DFT results

formula & symmetry & theory & result \\
\hline
Cd4SSe2Te & Pmm2, No. 25 & HISS & theoretical smallest direct gap 1.717 eV; reciprocal of the direction-averaged inverse hole effective mass 0.323 m_0 \\
RuIr & C2/m, No. 12 & HSEsol+SOC & near-Fermi-level density of states (DOS, window half-width ≈ 0.4 eV) 0.724 states/eV per atom; ΔE_mix vs. P63/mmc Ru and P63/mmc Ir -89.74 meV per atom \\